DFT results

r2SCAN predicts that the neutral tin vacancy (V_Sn) in MgZn3Sn2O8 (magnesium zinc tin oxide) in C2/m (supercell of 28 atoms) has a theoretical maximum gap around the Fermi energy of 1.306 eV and a theoretical electronic gap between occupied and empty levels of 0.000 eV.

rVV10 gives a neutral S interstitial in In3GaSe2S2 in Cm (24-atom cell) a theoretical maximum gap around the Fermi energy of 0.996 eV and a theoretical electronic gap between occupied and empty levels of 0.996 eV.

HSE06 predicts that a neutral aluminum-on-phosphorus antisite defect (Al_P) (next to 4 In) in In4AlP3As2 in Imm2 (supercell of 30 atoms) has a theoretical maximum gap around the Fermi energy of 0.682 eV and a theoretical electronic gap between occupied and empty levels of 0.000 eV.

HSE06 predicts that the neutral nitrogen vacancy (V_N) (next to 1 Ge, 2 Si and 1 Sn) in SnGe3Si2N8 in C2/m (supercell of 28 atoms) has a theoretical maximum gap around the Fermi energy of 1.743 eV and a theoretical electronic gap between occupied and empty levels of 0.000 eV.